Simulation summary

Pr2NiCoO6 (R-3) / r2SCAN+U / Pr 5d orbital occupancy per atom 1.2 / normalized first moment of the occupied Pr 5d projected density of states about the VBM -3.27 eV / Ni 3d orbital occupancy per atom 8.1 / normalized first moment of the occupied Ni 3d projected density of states about the VBM -3.25 eV / Co 3d orbital occupancy per atom 6.9 / normalized first moment of the occupied Co 3d projected density of states about the VBM -3.99 eV
Sr2RuRhGe2 (P-4m2) / DFT (r2SCAN) / Ge 4p orbital occupancy per atom 3.2 / Ge 4p-band center vs. EF (occupied states) -3.11 eV
Cs3Cd2Br3Cl4 (Immm) / r2SCAN+rVV10 / Cs 5p orbital occupancy per atom 6.0 / normalized first moment of the occupied Cs 5p projected density of states about the VBM -6.40 eV / Cd 4d orbital occupancy per atom 10 / normalized first moment of the occupied Cd 4d projected density of states about the VBM -7.00 eV / Br 4p orbital occupancy per atom 5.7 / normalized first moment of the occupied Br 4p projected density of states about the VBM -1.06 eV
C16H4AgCl4N8 (I41/a) / r2SCAN+rVV10 / Ag 4d orbital occupancy per atom 9.7 / Ag 4d-band center vs. EF (occupied states) -2.04 eV / C 2p orbital occupancy per atom 2.3 / C 2p-band center vs. EF (occupied states) -5.88 eV / N 2p orbital occupancy per atom 3.5 / N 2p-band center vs. EF (occupied states) -4.26 eV